Simulation summary

[rVV10] C8H26Al2N4 (P-1, No. 2), at 3 GPa (remark: doubtful): directional harmonic mean hole mass ⟨1/m_h*⟩⁻¹ = 3.115 m_e